Computed values

| compound | space group | case | theory | remark | result |
|---|---|---|---|---|---|
| beta-Si3N4 | - | Si_i defect, total spin moment of 1 μB in the +1 charge state and 0 μB in the 0 charge state | HISS | the spin is unsure; such values missed their lab check | vertical emission energy if radiative (electron capture at charge +1) 1.69 eV; vertical photoionization energy (electron release from charge 0) 3.71 eV; vertical emission energy if radiative (hole capture at charge 0) 2.92 eV; vertical photoionization energy (hole release from charge +1) 4.94 eV |
| m-HfO2 | - | Co_i defect, total spin moment of 1 μB in the -2 charge state and 0 μB in the -3 charge state | HISS | one charge is never the lowest (negative U); may be a broken-symmetry spin state; the host also self-traps holes; such values missed their lab check | vertical emission energy if radiative (hole capture at charge -3) 5.37 eV |
| sinoite (Si2N2O) | - | Al_Si defect, total spin moment of 1 μB in the 0 charge state and 0 μB in the -1 charge state | DD-r2SCAN | such values missed their lab check | vertical emission energy if radiative (electron capture at charge 0) 5.18 eV; vertical photoionization energy (electron release from charge -1) 7.41 eV; vertical emission energy if radiative (hole capture at charge -1) 0.64 eV; vertical photoionization energy (hole release from charge 0) 2.87 eV |
| zinc-blende SiGe | F-43m | Pt on Si's site, an ordered alloy, net spin 1 μB at charge +1 and 2 μB at charge 0 | DD-r2SCAN | the same atoms are lower as another defect; the spin is unsure; such values missed their lab check | vertical emission energy if radiative (electron capture at charge +1) 0.68 eV; vertical photoionization energy (electron release from charge 0) 0.86 eV; vertical emission energy if radiative (hole capture at charge 0) 0.24 eV; vertical photoionization energy (hole release from charge +1) 0.42 eV |
| 4H-SiC | - | V_Si-B_Si, hexagonal–hexagonal Si site pair, spin magnetic moment per defect of 1 μB at charge 0 and 0 μB at charge -1 | HISS | the same atoms are lower as another defect; may be a broken-symmetry spin state; the spin is unsure; such values missed their lab check | vertical emission energy if radiative (electron capture at charge 0) 1.58 eV; vertical photoionization energy (electron release from charge -1) 3.04 eV; vertical emission energy if radiative (hole capture at charge -1) 0.64 eV; vertical photoionization energy (hole release from charge 0) 2.10 eV |
| beta-Ga2O3 | C2/m | W on Ga's site, on the Ga site with 6 O neighbours at a mean 2.00 Å, net spin 1 μB at charge +2 and 2 μB at charge +1 | r2SCAN | the host also self-traps holes; such energies were too low in their lab check | vertical emission energy if radiative (hole capture at charge +1) 1.32 eV |
| diamond cubic Si | - | Ir_i defect, total spin moment of 1 μB in the 0 charge state and 0 μB in the -1 charge state | HSE06 | such energies were too low in their lab check | vertical emission energy if radiative (electron capture at charge 0) 0.31 eV; vertical photoionization energy (electron release from charge -1) 0.70 eV; vertical emission energy if radiative (hole capture at charge -1) 0.44 eV; vertical photoionization energy (hole release from charge 0) 0.83 eV |
| 2H-AlN | - | Zn_Al defect, total spin moment of 1 μB in the 0 charge state and 0 μB in the -1 charge state | HSE06 | such energies were too low in their lab check | vertical emission energy if radiative (electron capture at charge 0) 3.96 eV; vertical photoionization energy (electron release from charge -1) 5.27 eV; vertical emission energy if radiative (hole capture at charge -1) 0.32 eV; vertical photoionization energy (hole release from charge 0) 1.64 eV |
| zinc-blende InP | F-43m | Au on In's site, net spin 1 μB at charge -1 and 0 μB at charge -2 | DD-r2SCAN | such values missed their lab check | vertical emission energy if radiative (electron capture at charge -1) 0.44 eV; vertical photoionization energy (electron release from charge -2) 0.72 eV; vertical emission energy if radiative (hole capture at charge -2) 0.76 eV; vertical photoionization energy (hole release from charge -1) 1.04 eV |
| ordered Hf0.5Zr0.5O2 | Pc | Cu_Hf defect, total spin moment of 3 μB in the 0 charge state and 2 μB in the -1 charge state | r2SCAN | the same atoms are lower as another defect; the spin is unsure; such energies were too low in their lab check | vertical emission energy if radiative (electron capture at charge 0) 3.10 eV |
| monoclinic ZrO2 | P21/c | Te on O's site, on the O site with 3 Zr neighbours at a mean 2.09 Å, net spin 1 μB at charge +1 and 0 μB at charge 0 | HISS | it has rearranged away from the named sites; one charge is never the lowest (negative U); such values missed their lab check | vertical emission energy if radiative (electron capture at charge +1) 1.77 eV; vertical photoionization energy (electron release from charge 0) 4.00 eV |
| C | Fd-3m | H_i defect, total spin moment of 1 μB in the 0 charge state and 0 μB in the -1 charge state | r2SCAN | such energies were too low in their lab check | vertical emission energy if radiative (electron capture at charge 0) 0.89 eV; vertical photoionization energy (electron release from charge -1) 1.10 eV; vertical emission energy if radiative (hole capture at charge -1) 3.26 eV; vertical photoionization energy (hole release from charge 0) 3.47 eV |